Q: What does LAK give for BaSrSi3 (Amm2)?
A: The near-Fermi-level density of states (DOS, window half-width ≈ 0.4 eV) is 0.426 states/eV per atom.

Task: estimate the r²SCAN result for a substitutional Si impurity at the As site (Si_As) in Al3P2As (P3m1) (1 in 4).
Answer: a 3.901 Å, lattice parameter c 9.688 Å, doped-site bond distance d_avg, averaged over the 4 nearest neighbours 2.437 Å and lattice volume change on a per-atom basis 0.154 %

Task: estimate the DD-r²SCANH result for a substitutional Bi impurity at the Ca site (Bi_Ca) in Ca2Nb2O7 (calcium pyroniobate) (C2/m) (1 in 6).
Answer: calculated largest energy gap near the Fermi level 3.527 eV, calculated energy of the lowest unoccupied state relative to the highest occupied state 1.413 eV and total magnetic moment per cell 1 μ_B
When undoped Ca2Nb2O7 (phase not stated) is measured, the band gap is 4.3 eV (powder).

Q: What does PBEsol+DMFT give for YScRhPt (P4mm)?
A: The calculated band gap is 0.0 eV.

Q: What does HSE12s give for the (001) ZrMoGe surface (Pnma) (8.3 Å film) (remark: doubtful: it includes the strain energy of another functional's geometry)?
A: The surface energy σ is 2.5 J/m².

Q: What does r²SCAN+rVV10 give for Zr4GaCo (I422) (remark: doubtful: the cell and its end members may not have kept one structure)?
A: The Zr2Co–Zr2Ga mixing energy (I4/mcm endmembers as reference) is 58.29 meV per atom.

Task: estimate the r²SCAN result for neutral antisite Pd on the Co sublattice (Pd_Co) (site 1 of 2) in Fe6Co4PdNi (P2/m) (24-atom cell).
Answer: near-Fermi-level density of states (DOS, window half-width ≈ 0.4 eV) 0.719 states/eV per atom, degree of spin polarisation around E_F -65.03 %, total magnetic moment per cell 51.07 μ_B and maximum local spin moment 3.106 μ_B

Q: What does HSE give for Cr8Rh (I4/mmm)?
A: The calculated band gap is 0.0 eV.

Q: What does HSE give for a substitutional Sb impurity at the Te site (Sb_Te) (next to 5 Ge and 1 Sn) in Sn3Ge3S2Te4 (Cm) (25% Sb)?
A: The calculated energy of the lowest unoccupied state relative to the highest occupied state is 0.000 eV.

Task: estimate the r²SCAN result for tetragonal calcium tungsten oxide.
Answer: a 5.243 Å and lattice parameter c 11.34 Å
Measurements on it find a = 5.24, c = 11.35 Å (scheelite, powder, XRD).

Q: What does MACE-MPA-0 (machine-learned potential) give for a neutral Ge vacancy (4-fold site) in LiLaGe2 (Pnma) (32-atom cell, from the pure elements)?
A: The formation energy is 1.6 eV.

Task: estimate the vdW-DF result for the (0001) IrCo2Al4 surface (R-3m) (12.9 Å film).
Answer: near-Fermi-level density of states (DOS, window half-width ≈ 0.2 eV) 0.637 states/eV per atom